{"compound": "CaAuInGa", "space_group": "C2/m, monoclinic", "system": "(110) face, 8.2 Å film", "method": "HSE06", "work function [eV]": 3.06}
{"compound": "NbAuAl", "space_group": "P63/mmc, hexagonal", "system": "(11-20) face, 8.8 Å film", "method": "MVS", "work function [eV]": 4.64}
{"compound": "WMo2CrN4", "space_group": "P-6m2, hexagonal", "system": "(11-20) face, 7.0 Å film", "method": "LDA", "work function [eV]": 4.40}
{"compound": "CaPd2Sn", "system": "(100) thin film, about 8 Å thick (on the ordered crystal's own axes), with Pb for the outermost Sn", "method": "HSE06", "work function [eV]": 3.46}
{"compound": "W3Mo2Ni", "space_group": "Amm2, orthorhombic", "system": "(010) face, 9.7 Å film", "method": "r2SCAN", "work function [eV]": 4.17}
{"compound": "Zr2RuZn", "space_group": "P4/mmm, tetragonal", "system": "(110) face, 6.9 Å film", "method": "TASK", "work function [eV]": 3.72}
{"compound": "Hf6ZnSn2", "space_group": "P-62m, hexagonal", "system": "(10-10) face, 19.8 Å film", "method": "optB86b-vdW", "work function [eV]": 4.20}
{"compound": "HfAuAg", "space_group": "P4/mmm, tetragonal", "system": "(110) face, 7.5 Å film", "method": "SOGGA", "work function [eV]": 4.39}
{"compound": "Mg2Sc2Co", "space_group": "I4/mmm", "system": "(110) surface, 8.8 Å film", "method": "PBEsol", "work function [eV]": 3.54}
{"compound": "Zr4GaSi", "system": "(101) film, about 8 Å thick (on the ordered crystal's own axes), with Sn for the outermost Ga", "method": "r2SCAN", "work function [eV]": 3.47}
{"compound": "Nb3Ir4Zn", "space_group": "P4/mmm, tetragonal", "system": "(110) face, 4.0 Å film", "method": "HSE06", "work function [eV]": 4.47}
{"compound": "VRh", "space_group": "Cmmm", "system": "(100) surface, 11.5 Å film", "method": "HISS", "work function [eV]": 4.56}
{"compound": "Zn4Al3", "space_group": "P63/m", "system": "(0001) surface, 6.9 Å film", "method": "HSE06", "work function [eV]": 4.14}
{"compound": "WTi3O8", "space_group": "Immm", "system": "(001) surface, 10.0 Å film", "method": "r2SCAN", "work function [eV]": 4.44}
{"compound": "Mg5Y", "space_group": "R32, rhombohedral", "system": "(10-10) face, 8.0 Å film", "method": "mTASK", "work function [eV]": 2.92}
{"compound": "MoReS4", "system": "neutral molybdenum antisite on the rhenium site (MoRe) (site 2 of 2) in a sheet, 36-atom cell", "method": "HSE06", "remark": "doubtful: a missing or small moment may come from starting with too little spin, or none", "work function [eV]": 4.56}
{"compound": "Sr3Pd2Ge4", "system": "(110) thin film, about 8 Å thick (on the ordered crystal's own axes), with Cu for the outermost Pd", "method": "r2SCAN", "work function [eV]": 3.34}
{"compound": "InBiS2", "system": "(100) film, about 12 Å thick (on the ordered crystal's own axes)", "method": "r2SCAN", "remark": "doubtful", "work function [eV]": 4.51}
{"compound": "Ca2Pt2Sn", "space_group": "Immm, orthorhombic", "system": "(100) face, 8.9 Å film", "method": "r2SCAN", "work function [eV]": 3.71}
{"compound": "MnS2", "system": "iron substituting for manganese (FeMn) in a sheet, 14.3% Fe", "method": "HSEsol", "remark": "doubtful: the k-mesh, or the interpolation on it, may be too coarse", "work function [eV]": 6.56}
{"compound": "Zr4TiZn", "space_group": "Cmmm, orthorhombic", "system": "(010) face, 12.9 Å film", "method": "r2SCAN", "work function [eV]": 3.86}
{"compound": "Hf3ZrIn3", "space_group": "P63/m, hexagonal", "system": "(0001) face, 7.5 Å film", "method": "r2SCAN", "work function [eV]": 4.25}
{"compound": "TaMo2S6", "space_group": "Cm", "system": "sheet, 2 layers", "method": "HISS", "work function [eV]": 6.28}
{"compound": "NbIr", "system": "(001) film, about 10 Å thick, with V for the outermost Nb", "method": "HSE06", "work function [eV]": 4.41}